At the PBEsol level, Ba2Au2Sn (space group Immm) shows an elastic Debye temperature of 159.8 K.
According to MACE-MPA-0 (machine-learned potential), Ca2Pt2SiGe5 (space group Amm2) has an elastic Debye temperature of 221.0 K.
At the PBEsol level, trigonal ScTlGeBr₆ (space group P312) shows an elastic Debye temperature of 121.4 K.
According to PBEsol, tetragonal TlHBr₂ (space group I4/mcm) has an elastic Debye temperature of 125.1 K.
At the PBEsol level, orthorhombic Au₂Ag₃Cu₂ (space group Cmmm) shows an elastic Debye temperature of 238.3 K.
At the MACE-MPA-0+D3(BJ) (machine-learned potential) level, orthorhombic Hf₂ZrN₂O₃ (space group Amm2) shows an elastic Debye temperature of 442.7 K.
According to PET-OMat-S (machine-learned potential), Zr3CN (space group Imm2) has an elastic Debye temperature of 537.1 K.
According to PBEsol, Pd7Cu4In (space group P-1) has an elastic Debye temperature of 304.9 K.
At the PET-OMAD-S (machine-learned potential) level, Ir4PbGe3 (space group Pm) shows an elastic Debye temperature of 235.0 K.
At the MACE-MPA-0 (machine-learned potential) level, Pu2SeS (space group P4/mmm) shows an elastic Debye temperature of 234.9 K.
At the PBEsol level, tetragonal Ti₂VFe (space group P4/mmm) shows an elastic Debye temperature of 458.4 K.
According to PET-OMat-S (machine-learned potential), Cs2GeBrCl4I (space group I4mm) has an elastic Debye temperature of 110.1 K.
According to PET-OMat-S (machine-learned potential), Er2RuAu3Sn2 (space group P-4m2) has an elastic Debye temperature of 125.3 K.
According to r²SCAN, monoclinic AgPdZnSi₂ (space group C2) has an elastic Debye temperature of 318.6 K.
According to PBEsol, monoclinic Sr₂Cu (space group C2/m) has an elastic Debye temperature of 167.2 K.
According to r²SCAN, LaSn (space group P21/m) has an elastic Debye temperature of 232.0 K.
At the PET-OMat-S (machine-learned potential) level, monoclinic MoCrP₄ (space group Cm) shows an elastic Debye temperature of 601.2 K.
At the rigid-ion Morse (force field) level, orthorhombic Zr₄Ti₃SnO₁₆ (space group Pmm2) shows an elastic Debye temperature of 680.9 K.
According to PBEsol, orthorhombic Ag₅Se₂S (space group Imm2) has an elastic Debye temperature of 152.9 K.
According to PBEsol, RbAgGaF6 (space group C2) has an elastic Debye temperature of 217.7 K.
According to PET-MAD-S 1.6 (machine-learned potential), RbTlIn2I2Cl2 (space group P2/m) has an elastic Debye temperature of 111.3 K.
According to PBEsol, orthorhombic Sc₃CuO (space group Cmcm) has an elastic Debye temperature of 463.2 K.
At the PBEsol level, Ga3Al2PSb4 (space group R3m) shows an elastic Debye temperature of 280.1 K.
According to PBEsol, tetragonal MgPt₂Al (space group I4/mmm) has an elastic Debye temperature of 317.9 K.
At the PBEsol level, rhombohedral B₄P₂AsSb (space group R3m) shows an elastic Debye temperature of 712.4 K.
According to PBEsol, orthorhombic CaNbBi₂O₈ (space group Cmmm) has an elastic Debye temperature of 424.1 K.
According to PET-OMAD-S (machine-learned potential), orthorhombic La₄RuAu₃ (space group Pmm2) (remark: doubtful: it relaxed to a cell whose proportions differ from the given one's by over 8%) has an elastic Debye temperature of 134.9 K.
According to PBEsol, Rb2Co2NiS4 (space group Fmmm) has an elastic Debye temperature of 190.5 K.
According to PBEsol, Pd8SnSb2 (space group C2/m) has an elastic Debye temperature of 240.9 K.
According to PBEsol, orthorhombic ordered CdS₀.₆Te₀.₄ (space group Imm2) has an elastic Debye temperature of 190.1 K.
At the PET-OMat-S (machine-learned potential) level, tetragonal ZrTiCo₂Ni₁₂ (space group I4/mmm) shows an elastic Debye temperature of 445.7 K.
According to PET-OMat-S (machine-learned potential), TiNbCoSi2 (space group C2/m) has an elastic Debye temperature of 550.1 K.